| Formula | Space group | System | Functional | Result |
|---|---|---|---|---|
| CeZr2GeO8 | I-42m | - | r2SCAN | enthalpy of formation -3.23 eV atom⁻¹ |
| GaSc2Si | P2_1/m, No. 11 | - | r2SCAN | volume 19.0 Å³/atom |
| MgCdZn2Sb4 | P21 | temperature: 300 | r2SCAN | lattice thermal conductivity along the most conductive direction at 300 K (BTE, r2SCAN) 1.77 W/m-K; direction-averaged phonon thermal conductivity of the isotopically pure crystal at 300 K from the Boltzmann transport equation with r2SCAN 1.68 W/m-K; four-phonon contribution to the total scattering rate of heat-carrying phonons at 300 K (BTE, r2SCAN) 7.7 %; κ-weighted median phonon MFP (r2SCAN, BTE, 300 K) 91.8 nm; phononic thermal conductivity κph parallel to the crystallographic a axis at 300 K from the BTE at the r2SCAN level 1.76 W/m-K; lattice thermal cond. κ_latt ∥ b (T = 300 K, r2SCAN, Boltzmann eq.) 1.68 W/m-K |
| Mg6LuKSe2S6 | P-3m1, No. 164 | - | r2SCAN | mass density 3.08 g/cm³; E_coh per atom 4.09 eV atom⁻¹ |
| NbTiYNaO6 | P2_1, No. 4 | - | r2SCAN+rVV10 | highest Drude plasma frequency along any direction 1.62 eV |
| (110)-oriented TaHfBa2O6 surface | Fm-3m, No. 225 | - | r2SCAN+rVV10 | vacuum work function 3.69 eV |
| MnSc2S4 | Fd-3m | - | HSE06 | theoretical lowest direct bandgap 2.36 eV |
| Sb2PTeI | R3m, No. 160 | - | rev-vdW-DF2 | mass density 5.83 g/cm³ |
| MgLiBN2 | I-4m2, No. 119 | - | rev-vdW-DF2 | enthalpy of formation -1.03 eV atom⁻¹ |
| VZnCuO4 | R3, No. 146 | temperature: 300 | r2SCAN+U | phonon thermal conductivity in the c direction at 300 K from the BTE with r2SCAN+U force constants 1.26 W/m-K |
| PdCuO2 | Pmna, No. 53 | - | Slack's formula on r2SCAN+U's elastic constants | Slack-model lattice thermal conductivity κL at 300 K 1.7 W/m-K |
| MoAl2ScO6 | R-3m, No. 166 | - | r2SCAN+U | enthalpy of formation -3.12 eV atom⁻¹ |
| SnNb2Sc2C3 | P6_3/mmc, No. 194 | - | PBEsol | magnetic moment 0.00 Bohr magnetons per atom |
| Sr2Ti5O12 | Amm2 | - | r2SCAN | magnetic moment 0.00 Bohr magnetons per atom |
| CdBa2SbO6 | Fm-3m, No. 225 | - | r2SCAN | enthalpy of formation -2.10 eV atom⁻¹ |
| ZnCaSbBr | P-3m1, No. 164 | temperature: 900, bands: hse06, carriers: electrons, doping: 19 | phonons at Γ and the response to a field (r2SCAN) | static dielectric constant εs (AMSET input) 11.1; effective polar optical phonon energy 26 meV |
| TiHfN2 | R-3m, No. 166 | spin-orbit: if heavy | Eliashberg theory (on r2SCAN's linear response, with PBEsol's spin-orbit correction) | superconducting Tc within the isotropic approximation to Eliashberg theory 10.6 K; anisotropic Eliashberg Tc (r2SCAN, with any spin-orbit correction) 11.5 K; λe-ph 0.80; logarithmic moment ω_log of the Eliashberg spectral function at the r2SCAN level, after any spin-orbit correction 26.6 meV; Sommerfeld constant from r2SCAN with any spin-orbit coupling correction included 6.59 mJ/(mol K²); r2SCAN London penetration depth λL in the clean limit, including any SOC correction 38 nm |
| PdFe3 | Fm-3m, No. 225 | - | phonons alone in PBEsol, with the spins held in order, at 300 K | phonon contribution to the electrical resistivity at 300 K 4.18 uOhm cm; electronic mean free path ℓ (300 K, phonon scattering only) 48.1 nm |
| Sn4As3Se | I4/mmm | - | PBEsol | volume 23.9 Å³/atom |
| SnCd3Hg3TlSb3Se12 | R3, No. 146 | - | r2SCAN+rVV10 | B0 22 GPa |
| Cu3BiS4 | Pmn2_1, No. 31 | - | r2SCAN | signed spin polarisation of the current (majority +, minority −) 0.00 %; minimum directional plasma frequency 1.90 eV; highest Drude plasma frequency along any direction 2.55 eV; resistivity–mean free path product 25.5 10⁻¹⁶ Ω m²; resistivity–mean free path product along the most favorable axis 18.7 10⁻¹⁶ Ω m²; ρλ along the worst axis 31.4 10⁻¹⁶ Ω m² |
| Hf8C5 | R-3m, No. 166 | - | r2SCAN | mass density 12.48 g/cm³; energy relative to competing phases 26 meV/atom; E_coh per atom 7.71 eV atom⁻¹; density of states at the Fermi level 0.30 per eV per atom |
| Si8BC8P | P3m1, No. 156 | - | GW (G₀W₀@r2SCAN) | theoretical band gap Eg 1.81 eV |
| Cd3O2Se | Pnma, No. 62 | without spin polarization | r2SCAN+rVV10 | theoretical band gap Eg 0.64 eV |